DFT results

SiH$_3$Br* → SiH$_3$* + Br* on Si-terminated C54-TiSi$_2$(111) (17.6 preadsorbed Si/nm²), 1.36 nm² surface supercell by RPBE//rev-vdW-DF2 (remark: the layer has a lower arrangement that the search missed; the surface itself rearranges; counts from the reactant's rearranged layer; the search may have missed a lower arrangement of the layer; the clean surface's value is doubtful; it binds differently on the clean surface) => TS energy shift, covered minus clean surface, gas-referenced 0.51 eV
N$_2$H$_4$* → NH$_2$NH* + H* on ethylbenzene-precovered Mo(110) (1.1 molecules/nm²), 1.75 nm² cell, PhEt: ethylbenzene by rev-vdW-DF2 (remark: this method missed its lab check on clean surfaces' barriers; the clean surface's cell may differ in width) => TS energy shift, covered minus clean surface, gas-referenced 0.11 eV
reaction RuCp2* + O* → Ru(cyclo[CCHCHCHCH])(Cp)* + OH* on Ru(0001) precovered with 5.0 O per nm², 1.59 nm² surface supercell by RPBE//rev-vdW-DF2 (remark: the clean surface was searched harder than the layer; only an estimate, as no saddle converged; the clean surface's cell may differ in width) => TS energy shift, covered minus clean surface, gas-referenced 0.87 eV
reaction Ir(EtCp)(cod)* → Ir(cod)* + (EtCp)* on Ir(111) precovered with 5.0 O per nm², 1.61 nm² cell, cod: 1,5-cyclooctadiene by rev-vdW-DF2 (remark: this method missed its lab check on clean surfaces' barriers; the saddle is mainly another motion than the bond's breaking; the clean surface's value is doubtful) => TS energy shift, covered minus clean surface, gas-referenced -0.01 eV
reaction Ni(tmeda)Cl2* → Ni(CH3N(CH2)CH2CH2N(CH3)CH3)Cl2* + H* on Al/Ni-terminated NiAl(110) precovered with 12.2 Al per nm², 1.64 nm² cell, tmeda: tetramethylethylenediamine by rev-vdW-DF2 (remark: this method missed its lab check on clean surfaces' barriers; only an estimate, as no saddle converged; it binds differently on the clean surface) => TS energy shift, covered minus clean surface, gas-referenced -0.96 eV
Rh(CH$_2$CHCH$_2$)$_3$* dissociation into Rh(CH$_2$CHCH$_2$)$_2$* and CH$_2$CHCH$_2$* on H-precovered Rh(111) (5.1 H/nm²), 1.57 nm² surface supercell by RPBE//rev-vdW-DF2 (remark: the clean surface was searched harder than the layer; only an estimate, as no saddle converged; the clean surface's value is doubtful) => TS energy shift, covered minus clean surface, gas-referenced -0.40 eV
reaction Al(CH3)3* → Al(CH3)2* + CH3* on Al-terminated RuAl(100) precovered with 6.5 CH3 per nm², 1.07 nm² surface supercell by RPBE//rev-vdW-DF2 (remark: the layer rearranges into a higher form than its reference, and a lower one may exist; only an estimate, as no saddle converged; it binds differently on the clean surface) => TS energy shift, covered minus clean surface, gas-referenced 2.34 eV
SiH$_4$* dissociation into SiH$_3$* and H* on the Si-terminated (112) surface of tetragonal MoSi$_2$ with 12.1 preadsorbed O atoms per nm², 1.24 nm² surface supercell by optB88-vdW//rev-vdW-DF2 (remark: the same calculation in rev-vdW-DF2 missed its lab check on clean surfaces' barriers; the layer has a lower arrangement that the search missed; the barrier may be too high, as the path starts above the reactants' lowest state; the surface itself rearranges; the layer rearranges into a higher form than its reference, and a lower one may exist; may include a further rebuilding of the surface; it binds differently on the clean surface) => TS energy shift, covered minus clean surface, gas-referenced 0.75 eV
the reaction Sc(cyclo[C(CH2)CHCHCHCH])* → Sc* + cyclo[C(CH2)CHCHCHCH]* on Al/Sc-terminated Al3Sc(111) precovered with 12.1 N per nm², 1.16 nm² cell by RPBE//rev-vdW-DF2 (remark: the layer has a lower arrangement that the search missed; the surface itself rearranges; counts from the reactant's rearranged layer; the top may be too high, as its layer is in a higher form than the reactant's; may include a further rebuilding of the surface) => TS energy shift, covered minus clean surface, gas-referenced -1.22 eV
the reaction Al(CH3)2Cl* → Al(CH3)2* + Cl* on Al-terminated θ-CuAl2(001) precovered with 2.2 acac per nm², 1.83 nm² cell, acac: acetylacetonate by RPBE//rev-vdW-DF2 (remark: the layer has a lower arrangement that the search missed; the saddle has no imaginary mode on a rigid slab; the surface itself rearranges; it binds differently on the clean surface; the clean surface's cell may differ in width) => TS energy shift, covered minus clean surface, gas-referenced 1.30 eV
the reaction Co(CO)3(NO)* → Co(CO)2(NO)* + CO* on Si-terminated CoSi2(111) precovered with 16.1 Si per nm², 1.12 nm² cell by r2SCAN+rVV10//rev-vdW-DF2 (remark: the same calculation in rev-vdW-DF2 missed its lab check on clean surfaces' barriers; it binds differently on the clean surface; the clean surface's value is doubtful) => TS energy shift, covered minus clean surface, gas-referenced 0.08 eV
reaction Ni(CH2CHCH2)(Cp)* → Ni(Cp)* + CH2CHCH2* on Ni/Si-terminated NiSi(111) precovered with 2.6 Si per nm², 1.16 nm² surface supercell by optB88-vdW//rev-vdW-DF2 (remark: the same calculation in rev-vdW-DF2 missed its lab check on clean surfaces' barriers; the clean surface was searched harder than the layer) => TS energy shift, covered minus clean surface, gas-referenced 0.06 eV